Simulation summary

According to DFT (PBE), tetragonal Li$_2$NpSi$_2$ in I4/mmm, tetragonal has a theoretical density of 5.71 g/cm³, a formation energy ΔE$_{cp}$ relative to the most competing phases of 82 meV per atom, an energy of cohesion of 3.69 eV atom⁻¹ and an electronic density of states at the Fermi level N(E$_F$) of 0.81 per eV per atom. At the DFT (PBE) level, GdPt9 in R-3m shows a theoretical density of 18.32 g/cm³, a formation energy ΔE$_{cp}$ relative to the most competing phases of 120 meV per atom, an energy of cohesion of 5.65 eV atom⁻¹ and an electronic density of states at the Fermi level N(E$_F$) of 1.06 per eV per atom. According to r2SCAN meta-GGA, orthorhombic Mg$_2$VN$_3$ in Cmc2$_1$, orthorhombic has a theoretical density of 3.27 g/cm³, a formation energy ΔE$_{cp}$ relative to the most competing phases of -120 meV per atom and an energy of cohesion of 4.90 eV atom⁻¹. At the DFT (PBE) level, antifluorite Mg$_2$Sn shows a theoretical density of 3.51 g/cm³, a formation energy ΔE$_{cp}$ relative to the most competing phases of -19 meV per atom, an energy of cohesion of 2.25 eV atom⁻¹ and an electronic density of states at the Fermi level N(E$_F$) of 0.09 per eV per atom. Experiment gives it a density of 3.66 g/cm³ (300 K). According to r2SCAN+rVV10, trigonal Ne$_2$Tl$_2$Ca$_7$O$_8$ in P$\bar{3}$m1, trigonal has a theoretical density of 4.67 g/cm³ and an energy of cohesion of 4.79 eV atom⁻¹. According to r2SCAN+rVV10, cubic ordered K$_{0.5}$Na$_{0.5}$F in Fd$\bar{3}$m, cubic has a theoretical density of 2.77 g/cm³, a formation energy ΔE$_{cp}$ relative to the most competing phases of 38 meV per atom and an energy of cohesion of 3.89 eV atom⁻¹. According to r2SCAN meta-GGA, tetragonal NaTl$_2$ in I4/mmm, tetragonal has a theoretical density of 8.55 g/cm³, a formation energy ΔE$_{cp}$ relative to the most competing phases of -11 meV per atom, an energy of cohesion of 1.88 eV atom⁻¹ and an electronic density of states at the Fermi level N(E$_F$) of 0.34 per eV per atom. At the r2SCAN+rVV10 level, trigonal GeAs$_4$Te$_4$ in P$\bar{3}$m1, trigonal shows a theoretical density of 6.17 g/cm³, a formation energy ΔE$_{cp}$ relative to the most competing phases of 69 meV per atom, an energy of cohesion of 2.88 eV atom⁻¹ and an electronic density of states at the Fermi level N(E$_F$) of 0.09 per eV per atom. According to DFT (PBE), tetragonal RbMnCrF$_6$ in P4$_2$/mmc, tetragonal has a theoretical density of 3.72 g/cm³, a formation energy ΔE$_{cp}$ relative to the most competing phases of 16 meV per atom and an energy of cohesion of 4.35 eV atom⁻¹. Experiment gives RbMnCrF6 (cubic, Fd-3m) a density of 3.76 g/cm³ (pycnometry). At the r2SCAN meta-GGA level, AlOF in Pmn21 shows a theoretical density of 3.67 g/cm³, a formation energy ΔE$_{cp}$ relative to the most competing phases of 89 meV per atom and an energy of cohesion of 5.91 eV atom⁻¹. At the r2SCAN+U level, NiMnAl2O6 in R3 shows a theoretical density of 4.89 g/cm³ and a formation energy ΔE$_{cp}$ relative to the most competing phases of 28 meV per atom. At the r2SCAN meta-GGA level, tetragonal Fe$_4$NiAl$_8$ in I4mm, tetragonal shows a theoretical density of 5.13 g/cm³, a formation energy ΔE$_{cp}$ relative to the most competing phases of 42 meV per atom, an energy of cohesion of 4.29 eV atom⁻¹ and an electronic density of states at the Fermi level N(E$_F$) of 0.30 per eV per atom. At the DFT (PBE) level, Zr2TiSi6 in Cmcm shows a theoretical density of 4.59 g/cm³, a formation energy ΔE$_{cp}$ relative to the most competing phases of 12 meV per atom, an energy of cohesion of 5.62 eV atom⁻¹ and an electronic density of states at the Fermi level N(E$_F$) of 0.23 per eV per atom. At the r2SCAN meta-GGA level, UNpWB6 in Pbam shows a theoretical density of 12.29 g/cm³, a formation energy ΔE$_{cp}$ relative to the most competing phases of 2 meV per atom, an energy of cohesion of 6.67 eV atom⁻¹ and an electronic density of states at the Fermi level N(E$_F$) of 0.28 per eV per atom. According to r2SCAN+rVV10, tetragonal K$_2$PoI$_6$ in P4$_2$/m, tetragonal has a theoretical density of 4.18 g/cm³ and an energy of cohesion of 2.33 eV atom⁻¹. According to r2SCAN meta-GGA, rhombohedral NaGeB$_3$ in R$\bar{3}$m, rhombohedral has a theoretical density of 3.45 g/cm³, a formation energy ΔE$_{cp}$ relative to the most competing phases of 12 meV per atom and an energy of cohesion of 4.81 eV atom⁻¹. At the r2SCAN meta-GGA level, tetragonal UHf$_4$N$_5$ in I4/m, tetragonal shows a theoretical density of 13.94 g/cm³, a formation energy ΔE$_{cp}$ relative to the most competing phases of 80 meV per atom, an energy of cohesion of 7.27 eV atom⁻¹ and an electronic density of states at the Fermi level N(E$_F$) of 0.37 per eV per atom. At the r2SCAN+U level, tetragonal RbMnClF$_4$ in P4/mmm, tetragonal shows a theoretical density of 3.14 g/cm³ and a formation energy ΔE$_{cp}$ relative to the most competing phases of 171 meV per atom. According to r2SCAN meta-GGA, tetragonal FeO in P4$_2$/mmc, tetragonal has a theoretical density of 5.20 g/cm³, a formation energy ΔE$_{cp}$ relative to the most competing phases of 176 meV per atom, an energy of cohesion of 5.01 eV atom⁻¹ and an electronic density of states at the Fermi level N(E$_F$) of 0.34 per eV per atom. In experiments on FeO (Fm-3m), the cohesive energy is 932 kJ/mol (heats of formation). In experiments on FeO (cubic, Fm-3m), the density is 5700 kg/m³ (298 K). At the r2SCAN meta-GGA level, cubic LiSn in Pm$\bar{3}$m, cubic shows a theoretical density of 5.20 g/cm³, a formation energy ΔE$_{cp}$ relative to the most competing phases of 27 meV per atom, an energy of cohesion of 2.72 eV atom⁻¹ and an electronic density of states at the Fermi level N(E$_F$) of 0.30 per eV per atom. According to r2SCAN meta-GGA, rhombohedral AlGeSiAs$_3$ in R3m, rhombohedral (treated as non-magnetic) has a theoretical density of 4.36 g/cm³, an energy of cohesion of 3.61 eV atom⁻¹ and an electronic density of states at the Fermi level N(E$_F$) of 0.07 per eV per atom. According to r2SCAN meta-GGA, tetragonal PaPt$_2$ in I4/mmm, tetragonal has a theoretical density of 17.43 g/cm³, a formation energy ΔE$_{cp}$ relative to the most competing phases of 126 meV per atom, an energy of cohesion of 6.94 eV atom⁻¹ and an electronic density of states at the Fermi level N(E$_F$) of 0.67 per eV per atom. According to DFT (PBE), fcc Nd (treated as non-magnetic) has a theoretical density of 6.75 g/cm³ and an electronic density of states at the Fermi level N(E$_F$) of 1.41 per eV per atom. In the lab, Nd (hex, P63/mmc) shows a density of 7 g/cm³. According to r2SCAN meta-GGA, tetragonal KBa$_2$Bi$_2$O$_7$ in I4mm, tetragonal has a theoretical density of 6.90 g/cm³, a formation energy ΔE$_{cp}$ relative to the most competing phases of 1 meV per atom, an energy of cohesion of 4.35 eV atom⁻¹ and an electronic density of states at the Fermi level N(E$_F$) of 0.11 per eV per atom. At the r2SCAN meta-GGA level, Ni3Ga in Pm-3m shows a theoretical density of 9.21 g/cm³, a formation energy ΔE$_{cp}$ relative to the most competing phases of -29 meV per atom, an energy of cohesion of 4.48 eV atom⁻¹ and an electronic density of states at the Fermi level N(E$_F$) of 0.52 per eV per atom. According to r2SCAN meta-GGA, hexagonal Sc$_2$Nb$_2$C$_3$S in P6$_3$/mmc, hexagonal has a theoretical density of 5.52 g/cm³, an energy of cohesion of 6.96 eV atom⁻¹ and an electronic density of states at the Fermi level N(E$_F$) of 0.17 per eV per atom. At the r2SCAN meta-GGA level, tetragonal ZrFeIr$_2$Pt$_2$ in I4/mmm, tetragonal shows a theoretical density of 16.86 g/cm³, an energy of cohesion of 6.68 eV atom⁻¹ and an electronic density of states at the Fermi level N(E$_F$) of 0.725 per eV per atom. At the r2SCAN+rVV10 level, tetragonal KNi$_2$BiTe in I4mm, tetragonal shows a theoretical density of 6.89 g/cm³, a formation energy ΔE$_{cp}$ relative to the most competing phases of 204 meV per atom, an energy of cohesion of 3.40 eV atom⁻¹ and an electronic density of states at the Fermi level N(E$_F$) of 0.68 per eV per atom. According to r2SCAN meta-GGA, orthorhombic K$_2$PtAs$_2$ in Pnma, orthorhombic has a theoretical density of 4.41 g/cm³, a formation energy ΔE$_{cp}$ relative to the most competing phases of 13 meV per atom and an energy of cohesion of 3.24 eV atom⁻¹. At the r2SCAN meta-GGA level, LuIrSn in F-43m shows a theoretical density of 11.87 g/cm³, a formation energy ΔE$_{cp}$ relative to the most competing phases of 120 meV per atom, an energy of cohesion of 5.67 eV atom⁻¹ and an electronic density of states at the Fermi level N(E$_F$) of 1.14 per eV per atom. According to r2SCAN meta-GGA, orthorhombic VFe$_4$B$_8$ in Immm, orthorhombic has a theoretical density of 5.89 g/cm³, a formation energy ΔE$_{cp}$ relative to the most competing phases of 97 meV per atom, an energy of cohesion of 5.85 eV atom⁻¹ and an electronic density of states at the Fermi level N(E$_F$) of 0.26 per eV per atom. According to r2SCAN meta-GGA, rhombohedral La$_2$Co$_6$Ni$_{11}$C$_3$ in R$\bar{3}$m, rhombohedral has a theoretical density of 8.27 g/cm³, an energy of cohesion of 5.00 eV atom⁻¹ and an electronic density of states at the Fermi level N(E$_F$) of 0.914 per eV per atom.